{"compound": "amorphous SiBCN with 8% H (modelled as Si28B24N54C8H10)", "system": "reaction Si-C + NH3 → Si-NH2 + H-C of one molecule with one Si-C bond, at one 1.88 Å bond picked as typical, with the attacked Si bonded to 3 N and 1 C, and the leaving C to 1 B and 3 Si at angles of 77°, 99° and 115° to the bond", "method": "rev-vdW-DF2 on r²SCAN+rVV10 geometries", "remark": "barely checked against measurements; the glass is a bond-switching model; other bonds change too; this glass's gap and easiest reactions may be those of defects; probably about 0.2 eV too low, to judge by coupled cluster on molecules; the highest of 2 saddles; the H passes by way of another atom; a higher saddle may lie on the way; the search may have missed a lower form; counted from a lower form of the glass", "transition-state energy relative to the gas-phase molecule and pristine glass [eV]": 2.86}
{"compound": "gas-phase dissociative ionization e⁻ + ZnH(NHtBu) → ZnH + NHtBu⁺ (rearranged) + 2 e⁻", "method": "PBE0-D3(BJ)//ωB97X-D3(BJ)", "remark": "not checked against measurements", "reaction threshold energy from thermochemistry at 0 K [eV]": 8.14}
{"compound": "reaction C2H4* → CH2CH* + H* on Si-terminated ZrSi2(021) (axes c < a < b)", "method": "rev-vdW-DF2", "remark": "this method missed its lab check; the barrier may be too low, as DFT didn't follow the whole path", "transition-state energy relative to the adsorbed reactant [eV]": 0.88, "apparent activation energy relative to the gas-phase reactant [eV]": -0.37}
{"compound": "CdS", "space_group": "P63mc", "system": "Sb on S's site at the I2 stacking fault on (0001), charge -1", "method": "DFT-r2SCAN", "remark": "not checked against measurements", "dopant segregation energy at the site closest to the fault plane, taken from the side of the polar fault with the lower dopant energy, negative values meaning segregation is favored [eV]": 0.003, "dopant segregation energy at the most favorable site near the fault, taken from the side of the polar fault with the lower dopant energy, negative values meaning segregation is favored [eV]": -0.012}
{"compound": "melt-quenched amorphous InGaZnO4 (quench rate 270 K/ps)", "system": "Zn atom (bonded to 4 O at 1.92 to 2.15 Å), pristine, quenched model 7", "method": "r²SCAN with semicore states", "remark": "such values missed their lab check; a learned potential made the glass", "⁶⁷Zn NQCC (C_Q) [MHz]": 30.6}
{"compound": "Si27C18O45H54 supercell representing low-k OSG (SiCOH) with 2 terminal methyls per 3 Si", "system": "reaction Si-CH3 + H2S → Si-SH + CH4 of one molecule with one Si-CH3 bond, bond with the minimum transition-state energy among those sampled", "method": "r²SCAN on r²SCAN+rVV10 geometries", "remark": "barely checked against measurements; the glass is a bond-switching model; probably about 0.2 eV too low, to judge by coupled cluster on molecules", "barrier height from the molecule's lowest-energy configuration adjacent to the bond [eV]": 2.18}
{"compound": "the reaction HI* → H* + I* on Al-terminated Al3Ta(110)", "method": "harmonic transition-state theory on optB88-vdW//rev-vdW-DF2", "remark": "the same calculation in rev-vdW-DF2 missed its lab check on barriers; no saddle, as the path falls straight to the products", "log10 of the forward rate constant in s⁻¹ at 200 °C": 13.0, "log10 of the forward rate constant in s⁻¹ at 300 °C": 13.0, "log10 of the forward rate constant in s⁻¹ at 400 °C": 13.0, "log10 of the reverse rate constant in s⁻¹ at 300 °C, per site at unit coverages": 1.3, "base-10 logarithm of the reactive sticking coefficient at 300 °C": 0.0}
{"compound": "clean (0001) face of Al2O3 in the alpha phase", "system": "surface Al atom (bonded to 3 O, and to C of the adsorbate; 0.2 Å above the adsorbate-free surface's top heavy atom) beside intact adsorbed CO, surface coverage 0.73 nm⁻²", "method": "HSE06 ΔSCF on r²SCAN+rVV10 geometries", "ΔBE(Al 2p3/2) vs. the substrate peak [eV]": 0.18}
{"compound": "W5 cluster adsorbed on clean TaC(100)", "system": "no chemical reaction with the support", "method": "DFT-PBEsol", "remark": "the same calculation in r2SCAN+rVV10 missed its lab check", "energy of the heaped or upright form less the flat-lying form [eV]": -0.52}
{"compound": "non-crystalline Ga2O3", "system": "Ga atom (bonded to 4 O; to 5 O without the defect; 2.27 Å from the defect) at an O vacancy (charge +2; the missing O was bonded to 4 Ga; nearest metals Ga at 2.1 Å, Ga at 2.2 Å, Ga at 2.3 Å, Ga at 2.4 Å and Ga at 3.3 Å)", "method": "HSE06 on r²SCAN geometries", "remark": "such values missed their lab check; a learned potential made the glass", "⁷¹Ga quadrupole coupling constant (C_Q) [MHz]": -16.5}
{"compound": "amorphous In-Ga-Zn oxide (In:Ga:Zn = 3:1:2)", "system": "O atom (bonded to 1 In, 1 Ga and 2 Zn; 2.68 Å from the defect) at an O vacancy holding two H (charge +2; as one H on metal and a hydroxyl; the missing O was bonded to 1 In, 1 Ga and 2 Zn; nearest metals Zn at 1.7 Å, Ga at 2.0 Å, Zn at 2.1 Å, In at 3.0 Å and Ga at 3.4 Å)", "method": "HSE06 on r²SCAN geometries", "remark": "such values missed their lab check; a learned potential made the glass; includes a lasting rearrangement of the glass", "NQCC C_Q for ¹⁷O [MHz]": 2.77}
{"compound": "initially bare AlN(10-10), after replacing 4.3 N per nm² by 3 Br each", "system": "0.93 nm² cell", "method": "r²SCAN+rVV10", "remark": "a rebuilt layer, which a real surface needn't reach; from a provisional projection", "Br-Al ICOHP (avg.), added Br attached to 1 Al [eV]": -6.86, "ICOBI-derived mean bond order of Br–Al bonds formed by added Br having 1 Al in the first coordination shell": 0.95}
{"compound": "(0001) surface of β-Si3N4 terminated by OH (6.0 nm⁻²) and NH (6.0 nm⁻²)", "system": "etch step (*N)2(*NH)SiF + HCl(g) → (*N)(*NH)SiClF + *NH (HCl breaking the Si-N back bond (to *N)), supercell cross-section 1.50 nm²", "method": "rev-vdW-DF2//r²SCAN+rVV10", "remark": "not checked against measurements; the surface is metastable, as it has a lower form", "energy of adsorption before reaction (negative = favourable) [eV]": -0.28, "product energy relative to the separated reactants [eV]": 1.09, "ΔE_rxn (separated reactants → product, best site found) [eV]": 0.57}
{"compound": "delta-TaN", "space_group": "Fm-3m", "system": "r2SCAN structure", "method": "r²SCAN with spin–orbit coupling + Boltzmann transport with a constant mean free path", "remark": "not checked against measurements; the lattice has imaginary phonons at 295 K in one or more functionals", "transverse orbital magnetoresistance Δρ/ρ at Bλ = 100 T nm (averaged over three axes) [%]": 1.3, "transverse orbital magnetoresistance Δρ/ρ at Bλ = 1000 T nm (averaged over three axes) [%]": 25, "orbital contribution to the longitudinal magnetoresistance at Bλ = 100 T nm, averaged over x, y and z [%]": 0.22, "orbital contribution to the longitudinal magnetoresistance at Bλ = 1000 T nm, averaged over x, y and z [%]": 5.3}
{"compound": "gaseous Ni(CO)2(NH3)", "system": "name: amminedicarbonylnickel", "method": "ωB97M-V//ωB97X-D3(BJ)", "Ni 3d character of the orbital vacated on vertical ionization [%]": 75, "C 2p character of the orbital vacated on vertical ionization [%]": 9, "C 2s character of the orbital vacated on vertical ionization [%]": 6, "O 2p character of the orbital vacated on vertical ionization [%]": 5, "vacated-MO fraction outside the free atoms' occupied AO shells (vertical ionization) [%]": 5, "RMS radius of the vertically ionized orbital [Å]": 1.2}
{"compound": "Cu self-diffusion along the Σ7 (321)[-111] symmetric tilt grain boundary in fcc Cu", "method": "RPBE", "remark": "the same calculation in r2SCAN missed its lab check", "E_f(V_Cu) [eV]": 0.29, "E_f(Cu_i) [eV]": 0.44}
{"compound": "H loss from cyclo[CH(CH3)CH2CH2CH2CH2]* to the surface, giving cyclo[C(CH3)CH2CH2CH2CH2]* + H*, on Rh(211)", "method": "RPBE//rev-vdW-DF2", "remark": "the reactant is unbound in this method, so this means little", "transition-state energy relative to the adsorbed reactant [eV]": 0.67}
{"compound": "Ru(0001) (clean surface)", "system": "reaction [C6H5N]H* + Hf(OtBu)4 → [C6H5N]Hf(OtBu)3* + tBuOH (Hf(OtBu)4 = tetrakis(tert-butoxo)hafnium) at a full inhibitor layer of aniline (bound by aniline → C6H6N* + ½ H2; 1.9 per nm²), supercell area 1.57 nm², p_gas = 10 Pa", "method": "transition-state theory on optB88-vdW//r²SCAN+rVV10", "remark": "not checked against measurements; with estimated vibrations", "Ea(from adsorbed state, 250 °C) in the Arrhenius rate law [eV]": 0.68, "log10 of the surface reaction rate constant relative to the adsorbed state, k in s⁻¹, T = 250 °C": 6.6, "log10(k_rev/s⁻¹) at 250 °C": 8.1, "Arrhenius activation energy for product desorption into the gas phase at 250 °C [eV]": 0.92, "log10 of the desorption rate constant of the gaseous product in s⁻¹ at 250 °C": 5.5, "log10 of the reactive sticking probability at 250 °C": -3.4}
{"compound": "YNiAl", "space_group": "P-62m", "system": "r2SCAN structure", "method": "r²SCAN with spin–orbit coupling", "average Fermi velocity [×10⁵ m/s]": 4.03}
{"compound": "bond-switching model of amorphous SiO2 at normal density", "system": "one CH4 molecule, bottleneck of one cell, ring = 8 Si + 8 O, d(bottleneck center–nearest atom) = 2.13 Å in the unperturbed host, guest–host d_min = 2.18 Å for H···O", "method": "PBE0-D3(BJ) on r²SCAN+rVV10 geometries", "remark": "not checked against measurements; the glass is a bond-switching model", "energy barrier for permeation from the gas phase to the highest saddle point on the most favourable path through the glass [eV]": 1.38, "percolation barrier for diffusion through the glass, measured from the deepest site [eV]": 1.69}
{"compound": "calcium–zinc neutral-atom pair in isolation", "system": "lowest state found, φ defined by V(r) = (Z_1Z_2e²/4πε_0r)φ(r)", "method": "scalar-relativistic r²SCAN", "remark": "not checked against measurements", "screening function χ at an internuclear separation of 3 Å": 3.69e-07, "screening function χ at an internuclear separation of 3.25 Å": -3.93e-05}
{"compound": "N on S's site in free-standing monolayer 1T-PtS2", "method": "r²SCAN+rVV10", "remark": "a lower bound, as the guest's own compounds aren't counted; not checked against measurements", "neutral-state formation energy, Pt-rich, relative to N2 gas for N [eV]": 2.45, "neutral-state formation energy, S-rich, relative to N2 gas for N [eV]": 3.00}
{"compound": "a free-standing (110) film of 8 cation layers cut from polar orthorhombic (Pca21) HfO2", "system": "polar axis c, at +1.5% biaxial strain, bare", "method": "r²SCAN+rVV10", "remark": "not checked against measurements", "mean interplanar spacing of cation planes 1 and 2 over both film surfaces, indexed from each surface inwards [Å]": 1.252, "mean interplanar spacing of cation planes 2 and 3 over both film surfaces, indexed from each surface inwards [Å]": 2.217, "mean interplanar spacing of cation planes 3 and 4 over both film surfaces, indexed from each surface inwards [Å]": 1.446, "mean interplanar spacing of cation planes 4 and 5 over both film surfaces, indexed from each surface inwards [Å]": 2.121}
{"compound": "non-crystalline In-Zn oxide of metal composition In:Zn = 1:2", "system": "Zn atom (neighbours O at 1.91, 1.92 and 1.96 Å; H at 1.78 Å; nearest metal In at 2.97 Å; 1.78 Å from the defect) at an O vacancy holding two H (charge 0; as two H on metals; the missing O was bonded to 2 In and 2 Zn; nearest metals Zn at 1.9 Å, In at 2.1 Å, In at 2.2 Å, Zn at 3.0 Å and Zn at 3.3 Å)", "method": "HSE06 ΔSCF on r²SCAN geometries", "remark": "not checked against measurements; a learned potential made the glass", "Zn 2p core-level shift (CLS) from the mean Zn binding energy in the pristine film [eV]": 0.31}